Ca₁₅HgO₁₆ (space group Im3̄m, no. 229) was studied in the study of doping limits (r2SCAN, against HSE06's band edges), where its lowest Fermi level attainable by p-type doping, referenced to the VBM equals 0.00 eV and its n-type Fermi-level pinning position below the conduction band edge equals 1.31 eV.
Within the study of doping limits (r2SCAN, against HSE06's band edges), Pb₄Pt₃Sn₅O₂₄ (space group P2, no. 3) is found to have a lowest Fermi level attainable by p-type doping, referenced to the VBM of -0.25 eV and an n-type Fermi-level pinning position below the conduction band edge of -1.18 eV.
Within the study of doping limits (r2SCAN, against HSE06's band edges), ordered Sn₀.₁Si₀.₉ (space group C2/m, no. 12) is found to have a lowest Fermi level attainable by p-type doping, referenced to the VBM of -0.68 eV and an n-type Fermi-level pinning position below the conduction band edge of -0.82 eV.
Sr₂PdO₃ (space group Pmm2, no. 25) was studied in the study of doping limits (r2SCAN+rVV10, against HSE06's band edges), where its lowest Fermi level attainable by p-type doping, referenced to the VBM equals -0.26 eV and its n-type Fermi-level pinning position below the conduction band edge equals -0.20 eV.
BeSc₂S₄ (space group Pnma, no. 62) was studied in the study of doping limits (r2SCAN, against HSE06's band edges), where its lowest Fermi level attainable by p-type doping, referenced to the VBM equals 0.32 eV and its n-type Fermi-level pinning position below the conduction band edge equals 0.14 eV.
Within the study of doping limits (r2SCAN, against HSE06's band edges), Li₃Ga₄SbTe₆ (space group R3, no. 146) is found to have a lowest Fermi level attainable by p-type doping, referenced to the VBM of 0.50 eV, an n-type Fermi-level pinning position below the conduction band edge of 0.44 eV and a min(n-type doping limit below CBM, p-type doping limit above VBM) of 0.44 eV.
GeSi₆ (space group C2, no. 5) was studied in the study of doping limits (r2SCAN, against HSE06's band edges), where its lowest Fermi level attainable by p-type doping, referenced to the VBM equals -0.69 eV and its n-type Fermi-level pinning position below the conduction band edge equals -0.84 eV.
Within the study of doping limits (r2SCAN+rVV10, against HSE06's band edges), Zn3(IO6)(IO3) (space group R3) is found to have a lowest Fermi level attainable by p-type doping, referenced to the VBM of 1.65 eV.
Within the study of doping limits (r2SCAN, against HSE06's band edges), Li4Mg2GeSi3Te4S8 (space group P1) is found to have a lowest Fermi level attainable by p-type doping, referenced to the VBM of 1.18 eV, an n-type Fermi-level pinning position below the conduction band edge of 0.88 eV and a min(n-type doping limit below CBM, p-type doping limit above VBM) of 0.88 eV.
Na₄P₂Se₆ (space group C2/m, no. 12) was studied in the study of doping limits (r2SCAN+rVV10, against HSE06's band edges), where its lowest Fermi level attainable by p-type doping, referenced to the VBM equals 0.59 eV, its n-type Fermi-level pinning position below the conduction band edge equals 0.63 eV and its min(n-type doping limit below CBM, p-type doping limit above VBM) equals 0.59 eV.
Within the study of doping limits (r2SCAN, against HSE06's band edges), rocksaline MgMoN₂ is found to have a lowest Fermi level attainable by p-type doping, referenced to the VBM of -2.24 eV and an n-type Fermi-level pinning position below the conduction band edge of -0.33 eV.
Within the study of doping limits (r2SCAN, against HSE06's band edges), GaSbO4 (space group I41md) is found to have a lowest Fermi level attainable by p-type doping, referenced to the VBM of 1.69 eV and an n-type Fermi-level pinning position below the conduction band edge of -0.72 eV.
Cu₂WSe₄ (space group I4̄2m, no. 121) was studied in the study of doping limits (r2SCAN+rVV10, against HSE06's band edges), where its lowest Fermi level attainable by p-type doping, referenced to the VBM equals 0.06 eV and its n-type Fermi-level pinning position below the conduction band edge equals 0.26 eV.
Within the study of doping limits (r2SCAN, against HSE06's band edges), ZnPd3O6 (space group Cmmm) is found to have a lowest Fermi level attainable by p-type doping, referenced to the VBM of 0.37 eV and an n-type Fermi-level pinning position below the conduction band edge of -0.37 eV.
LuIn₃O₆ (space group R32, no. 155) was studied in the study of doping limits (r2SCAN, against HSE06's band edges), where its lowest Fermi level attainable by p-type doping, referenced to the VBM equals 0.96 eV.
matlockite-type BiOCl was studied in the study of doping limits (r2SCAN+rVV10, against HSE06's band edges), where its lowest Fermi level attainable by p-type doping, referenced to the VBM equals 0.93 eV and its n-type Fermi-level pinning position below the conduction band edge equals 0.21 eV.